First-principles data

When IrGd2O5 in P42/m is calculated with r2SCAN meta-GGA, the V/N is 13.9 A^3/atom.